First-principles data

We ran LDA on the rutile-type osmium(IV) oxide(0 0 1) surface (film thickness 6.4 Å) (remark: doubtful: it includes the strain energy of another functional's geometry) and found that its surface energy is 2.6 J/m². We ran r2SCAN+D3(BJ) on a (1 0 0)-oriented surface of cassiterite (tin(IV) oxide) (film thickness 9.7 Å) and found that its surface energy is 1.7 J/m². We ran AM05 on the indium mononitride(1 1 0) surface [F$\bar{4}$3m, cubic] (film thickness 5.4 Å) and found that its surface energy is 1.4 J/m². We ran MEAM (force field) on the Cu$_{4}$Pt(0 0 1) surface [Immm, orthorhombic] (film thickness 13.0 Å) and found that its surface energy is 1.4 J/m². When the PbFCl-type zirconium oxide sulfide(1 0 0) surface (film thickness 9.0 Å) is calculated with LDA (remark: doubtful: it includes the strain energy of another functional's geometry), the surface energy is 1.5 J/m². We ran LDA on the VTa$_{2}$CN$_{2}$(0 1 0) surface [Amm2, orthorhombic] (film thickness 17.8 Å) and found that its surface energy is 3.9 J/m². When the ordered ZnS$_{0.8}$Se$_{0.2}$(1 0 0) surface [Imm2, orthorhombic] (film thickness 7.7 Å) is calculated with Stillinger-Weber (force field), the surface energy is 1.1 J/m². When the α-aluminium(0 0 1) surface (film thickness 10.1 Å) is calculated with GGA-PBE, the surface energy is 1.0 J/m². When Al (Fm-3m) is measured, the mean surface energy is 1.14 J/m² (in ultra high vacuum or helium). We ran GGA-PBEsol on the (110) surface of TiTaRu2 [P4/mmm] (8.7 Å film) and found that its surface energy is 2.5 J/m². We ran SevenNet-l3i5+D3(BJ) (machine-learned potential) on the ordered Zr$_{0.5}$Ti$_{0.5}$O$_{2}$(1 0 0) surface [C2, monoclinic] (film thickness 4.9 Å) and found that its surface energy is 0.9 J/m². When the L11 CuPt(11$\bar{2}$0) surface (film thickness 8.2 Å) is calculated with MEAM (force field), the surface energy is 2.0 J/m². When the ordered AlP$_{0.5}$As$_{0.5}$(11$\bar{2}$0) surface [R3m, rhombohedral] (film thickness 4.0 Å) is calculated with GGA-PBE, the surface energy is 0.6 J/m².